Computed values

| formula | space group | functional | remark | formation energy [eV per atom] |
|---|---|---|---|---|
| rhombohedral ordered Si0.5Ge0.125Sn0.375 | R3 | rMS-RPBEl | - | 0.32 |
| orthorhombic HfNb2CN2 | Immm | GAM | - | -0.45 |
| GaAl3P3Sb | Cm | PBEsol | - | -0.35 |
| MgLa2HfO6 | R-3 | HSE06 | - | -3.52 |
| In3AlAs2Sb2 | Cmm2 | optB86b-vdW | doubtful: it includes the strain energy of another functional's geometry | -0.14 |
| monoclinic Au2ZnSnSe3S | Cm | PET-MAD-S 1.6 (machine-learned potential) | - | -0.30 |
| tetragonal Mg2YNi2 | I4/mmm | r2SCAN | - | -0.17 |
| monoclinic CaTeF6 | C2/m | PBEsol | - | -2.76 |